HSEsol run on Hf₁₀ZnCd (No. 139) finished: volume = 21.3 Å³/atom
HSE run on Al₄BiAsSb₂ (No. 160) finished: mean electron effective mass = 0.11 m_e
DFT-LDA run on InGaAsSb (No. 99), +1.5% (001) biaxial strain, out-of-plane dimension fixed finished: density of states within about 0.2 eV of the Fermi level = 0.381 states/eV per atom, mean Fermi velocity = 7.851 10⁵ m/s, energy relative to the unstrained cell = 4.258 meV/atom, mean in-plane stress, positive in tension = 1.773 GPa
GGA-PBEsol run on Ti₂ZnAl (No. 123) finished: elastic Debye temperature = 468.8 K
DFT-LDA run on NbVMo₂ (No. 225) finished: elastic constant C44 = 65.49 GPa, Poisson's ratio (Hill average) = 0.342, longitudinal speed of sound in a polycrystal = 6.190 km/s, transverse speed of sound in a polycrystal = 3.034 km/s, elastic Debye temperature = 413.1 K
MN15-L run on TaVNi6 (Cmmm), +2% uniaxial strain along [100] finished: density of states within about 0.2 eV of the Fermi level = 0.491 states/eV per atom
r²SCAN run on Pb₃MgSe₂Te₂ (No. 160), +1% (10-10) biaxial strain finished: strain normal to the (10-10) plane = -0.861 %
GGA-PBEsol run on Ti₂CoGa (No. 216) (remark: without LO-TO splitting) finished: highest zone-center phonon frequency = 278 cm-1